Calculated properties

Compound; Symmetry; Theory; Result; expt.
Cu2MgSiTe3S; Cm; r2SCAN+rVV10; "density 4.97 g/cm³; energy above competing phases 88 meV/atom; cohesive energy 3.59 eV/atom"; -
Zr2Ti3Ge4; Pnma; r²SCAN; "density 6.67 g/cm³; energy above competing phases -84 meV/atom; cohesive energy 5.44 eV/atom; states at Fermi level 0.51 per eV per atom"; -
PtRu11O48; C2; r2SCAN+rVV10; "density 4.00 g/cm³; energy above competing phases 160 meV/atom; cohesive energy 4.19 eV/atom"; -
alpha-BaCaAlF7; -; r2SCAN+rVV10; "density 4.23 g/cm³; energy above competing phases -4 meV/atom; cohesive energy 5.61 eV/atom"; -
pyrochlore In2Ir2O7; -; r2SCAN+rVV10; "density 9.71 g/cm³; energy above competing phases 38 meV/atom; cohesive energy 5.04 eV/atom; states at Fermi level 0.37 per eV per atom"; -
ordered Cd0.75Zn0.25Te; I-42m; r2SCAN+rVV10; "density 5.77 g/cm³; energy above competing phases 4 meV/atom; cohesive energy 2.48 eV/atom"; -
ScMnSi; P-62m; r²SCAN; "density 4.30 g/cm³; energy above competing phases 8 meV/atom; cohesive energy 4.65 eV/atom; states at Fermi level 0.56 per eV per atom"; density = 4.44 g/cm³ (Fe2P type, X-ray density, X-ray diffraction)
Ti15MnSi16; Cm; DFT-LDA; "density 4.53 g/cm³; energy above competing phases 47 meV/atom; states at Fermi level 0.40 per eV per atom"; -
La2Pd5Ga3; P-4m2; r²SCAN; "density 8.70 g/cm³; energy above competing phases 43 meV/atom; cohesive energy 4.51 eV/atom; states at Fermi level 0.45 per eV per atom"; -
BiIn2GaS6; P21/m; r2SCAN+rVV10; "density 4.99 g/cm³; energy above competing phases -3 meV/atom; cohesive energy 3.65 eV/atom"; -
Er4PdHg; F-43m; r2SCAN+rVV10; "density 10.93 g/cm³; energy above competing phases 4 meV/atom; states at Fermi level 0.73 per eV per atom"; -
Ag3AsSe4; Pmn21; r2SCAN+rVV10; "density 6.02 g/cm³; energy above competing phases 39 meV/atom; cohesive energy 3.00 eV/atom"; -